Within CHGNet 0.3.0 (machine-learned potential), Ba<sub>2</sub>LaIrO<sub>6</sub> (C2/m, #12) (-1% biaxial strain parallel to (001)) is found to have a strain-induced change in total energy of 0.840 meV per atom and an avg. in-plane stress (+ = tension) of -0.845 GPa. AlSbSiS (P3m1) was studied in DFT (LDA), where its calculated minimum direct band gap equals 0.801 eV. Within DFT-r2SCAN, InGa<sub>5</sub>AsP<sub>5</sub> (P3m1, #156) is found to have a volume of 21.5 Å³/atom. Within r²SCAN50, Sc<sub>2</sub>YAlN<sub>4</sub> (Cmm2, #35) (remark: doubtful: it includes the strain energy of another functional's geometry) is found to have an energy relative to the ordered P4mm structure of -36.06 meV per atom. Within PET-OMat-S (machine-learned potential), LaZn3Al (I4mm) is found to have a shear modulus (VRH average) of 34.44 GPa, an aggregate Young's modulus Y (VRH) of 88.19 GPa, a second-order elastic constant C<sub>11</sub> of 119.7 GPa, a second-order elastic constant C<sub>12</sub> of 27.94 GPa, a second-order elastic constant C<sub>13</sub> of 54.00 GPa and a second-order elastic constant C<sub>33</sub> of 90.60 GPa. Within PBEsol+DMFT, Pd<sub>3</sub>NiZn<sub>2</sub> (P4/mmm, #123) is found to have a highest long-lived on-site d-electron moment in the paramagnetic (PM) phase of 0.706 μ_B, a maximum instantaneous local moment of a d shell of 1.013 μ_B and a quasiparticle mass renormalization of 3.830. Within r²SCANh, Ag<sub>2</sub>SnSiTe<sub>4</sub> (P1, #1) ([010] axis strained by +4.5%, remaining dimensions unchanged) is found to have a calculated energy band gap of 0.70 eV. Within DFT-r2SCAN, VF<sub>3</sub>Cl (Pm-3m, #221) is found to have an E<sub>f</sub> of -2.17 eV per atom.